DFT results

* FeSiAl (No. 107): GGA-PBEsol density of states within about 0.2 eV of the Fermi level 0.387 states/eV per atom, mean Fermi velocity 3.096 10⁵ m/s, spin polarisation near the Fermi level -2.80 %, shear modulus (Hill average) 87.32 GPa, Young's modulus (Hill average) 222.3 GPa, elastic constant C11 210.7 GPa
* W-Ru-Ni compound W2Ru5Ni (No. 38), (001) in-plane biaxial strain of +2%, no out-of-plane cell relaxation: GGA-PBEsol (remark: doubtful: the average over energy may be far from the value at the Fermi level itself, and can even change the other way) density of states within about 0.2 eV of the Fermi level 0.734 states/eV per atom
* GdCuO3 (R-3c): r²SCAN density of states within about 0.2 eV of the Fermi level 0.232 states/eV per atom, spin polarisation near the Fermi level -2.31 %, largest spin moment on one atom 6.758 μB
* hafnium cobalt nickel silicide Hf2CoNi3Si4 (No. 8), shear strain of +2.25% between the [001] and [010] directions: GGA-PBEsol density of states within about 0.2 eV of the Fermi level 0.671 states/eV per atom, energy relative to the unstrained cell 1.717 meV/atom, shear stress 1.859 GPa
* Er2SbSe (R-3m), on the lattice of Sc2SbSe: BEEF-vdW density of states within about 0.2 eV of the Fermi level 2.408 states/eV per atom, mean Fermi velocity 0.692 10⁵ m/s, spin polarisation near the Fermi level -92.50 %, largest spin moment on one atom 2.432 μB
* Sc-Cu-Al compound Sc2CuAl3 (No. 156): LDA density of states within about 0.2 eV of the Fermi level 0.613 states/eV per atom
* Ag-In-Bi compound Ag2In3Bi (No. 42): WC density of states within about 0.2 eV of the Fermi level 0.430 states/eV per atom
* Mn2Pd3Ni3 (Pmmm): PBEsol+SOC density of states within about 0.2 eV of the Fermi level 0.982 states/eV per atom, largest spin moment on one atom 3.476 μB, largest orbital moment on one atom, in size 0.038 μB
* zinc iridium germanide ZnIr2Ge (No. 225): LDA (VWN) density of states within about 0.2 eV of the Fermi level 0.399 states/eV per atom, mean Fermi velocity 3.466 10⁵ m/s
* barium tungsten aluminum oxide Ba2WAlO6 (No. 225): r²SCAN density of states within about 0.2 eV of the Fermi level 0.507 states/eV per atom, shear modulus (Hill average) 100.1 GPa, Young's modulus (Hill average) 254.0 GPa, elastic constant C11 279.4 GPa, elastic constant C12 135.0 GPa, elastic constant C44 124.6 GPa
* Fe-Ni compound Fe3Ni (No. 123): WC density of states within about 0.2 eV of the Fermi level 1.117 states/eV per atom, spin polarisation near the Fermi level -59.00 %, largest spin moment on one atom 2.686 μB
* Ca-Ni compound Ca2Ni3 (No. 164): MS-B86bl density of states within about 0.2 eV of the Fermi level 0.832 states/eV per atom
* Ba-Ag-In-Sn compound Ba2Ag4InSn3 (No. 115): MS-B86bl density of states within about 0.2 eV of the Fermi level 0.458 states/eV per atom
* Zn-Ni-Ag-Ga compound Zn4NiAgGa2 (No. 123): LDA density of states within about 0.2 eV of the Fermi level 0.344 states/eV per atom
* FeGe2 (I4/mcm), +3% shear strain between [110] and [001]: AM05+SOC density of states within about 0.2 eV of the Fermi level 0.519 states/eV per atom, largest spin moment on one atom 1.173 μB, largest orbital moment on one atom, in size 0.037 μB [experiment: unstrained FeGe2 (I4/mcm): ordered moment = 1 μB (for Fe, 4.2 K, approximate)]
* Mg-Ta-Cu compound MgTaCu4 (No. 216), biaxial ε∥ = +0.75%, (001) plane: GGA-PBEsol density of states within about 0.2 eV of the Fermi level 0.707 states/eV per atom, energy relative to the unstrained cell 0.926 meV/atom, mean in-plane stress, positive in tension 1.563 GPa
* CaMgZnSi2 (I-4m2), on the lattice of CaAgZnSi2: mBEEF density of states within about 0.2 eV of the Fermi level 0.187 states/eV per atom
* Y-Co-Pt compound Y2CoPt (No. 123), in the Y2CoNi lattice: HSE density of states within about 0.2 eV of the Fermi level 0.383 states/eV per atom, spin polarisation near the Fermi level 28.82 %, shear modulus (Hill average) 50.87 GPa, Young's modulus (Hill average) 130.2 GPa, elastic constant C11 169.1 GPa, elastic constant C12 68.62 GPa
* 1T-PtTe2, biaxial ε∥ = +2%, (0001) plane: OFR2 density of states within about 0.2 eV of the Fermi level 0.418 states/eV per atom, mean Fermi velocity 5.139 10⁵ m/s, energy relative to the unstrained cell 9.947 meV/atom, mean in-plane stress, positive in tension 3.203 GPa
* cobalt palladium silicide Co2PdSi2 (No. 127): WC density of states within about 0.2 eV of the Fermi level 0.544 states/eV per atom
* Cr2Ga2Se5 (P-3m1): r2SCAN+rVV10 density of states within about 0.2 eV of the Fermi level 0.329 states/eV per atom, shear modulus (Hill average) 20.61 GPa, Young's modulus (Hill average) 53.28 GPa, elastic constant C11 92.29 GPa, elastic constant C12 38.64 GPa, elastic constant C13 20.13 GPa
* Zr3S5Te (No. 156): HSE06+D3(BJ) density of states within about 0.2 eV of the Fermi level 0.147 states/eV per atom
* La-Rh-Pd-Sn compound La2Rh2PdSn3 (No. 38): EV93 density of states within about 0.2 eV of the Fermi level 0.637 states/eV per atom
* Mn-Rh-Ni-In compound MnRhNiIn (No. 47): r²SCAN density of states within about 0.2 eV of the Fermi level 0.310 states/eV per atom, mean Fermi velocity 5.330 10⁵ m/s, spin polarisation near the Fermi level 16.41 %, shear modulus (Hill average) 60.32 GPa, Young's modulus (Hill average) 160.4 GPa, largest spin moment on one atom 4.102 μB